DFT (LDA) predicts that ZrAuIn (P63mc) has a density of states within about 0.2 eV of the Fermi level of 0.304 states/eV per atom.
rVV10 predicts that TaNb<sub>2</sub>VS<sub>10</sub> (Pm, monoclinic) has a mean electron mass of 1.02 electron masses.
DFT-HSE06 gives a neutral native Ga interstitial (Ga<sub>i</sub>) in Mg<sub>14</sub>CrGa (P-6m2, hexagonal) (32-atom cell) (remark: doubtful) a net spin moment of the cell of 8.942 μB.
DFT (LDA) gives a B-for-C substitution (B<sub>C</sub>) (next to 3 Mo and 3 Ti) in Ti<sub>5</sub>Mo<sub>3</sub>C<sub>2</sub>N<sub>2</sub> (C2, monoclinic) (1 in 6) a density of states within about 0.4 eV of the Fermi level of 0.630 states/eV per atom.
DFT-r2SCAN gives a neutral Ge-on-Ti antisite defect (Ge<sub>Ti</sub>) in HfTiGe (P4/nmm, tetragonal) (24-atom cell) a density of states within about 0.4 eV of the Fermi level of 0.606 states/eV per atom.
PET-OMAD-S (machine-learned potential) gives a Br-for-Se substitution (Br<sub>Se</sub>) in a sheet of ScSbSeTe<sub>2</sub> (1 in 4) a substitution energy of 0.04 eV.
DFT-r2SCAN gives a neutral Pb-on-S antisite defect (Pb<sub>S</sub>) (next to 6 Pb) in BaPb<sub>2</sub>S<sub>3</sub> (P-3m1, trigonal) (24-atom cell) (remark: doubtful) a largest spin moment on one atom of 0.571 μB.
DFT-r2SCAN gives Pb<sub>2</sub>CdSTe<sub>2</sub> (P-3m1, trigonal) a theoretical widest gap near the Fermi level of 0.568 eV and a theoretical gap between filled and empty levels of 0.568 eV.